DFT results

Crystal	Space group	Method	Result
Y6AlSe3S2	C2/m	r2SCAN	Y 4d electron count per atom (filled states) 2.1; Al 3p electron count per atom (filled states) 2.4; aluminum 3p band centre (filled states only, Fermi level at zero) -1.33 eV; Se 4p electron count per atom (filled states) 4.6; selenium 4p band centre (filled states only, Fermi level at zero) -4.83 eV; S 3p electron count per atom (filled states) 4.6
BaLa2TiN4	Cmcm, No. 63	r2SCAN	calculated bandgap 1.38 eV
Pd2Pt8Zn	C2/m, No. 12	r2SCAN	density of states at the Fermi energy including spin-orbit interaction 1.13 per eV per atom
YWN3	C2/m, No. 12	r2SCAN	energy separation between the two highest valence bands 0.15 eV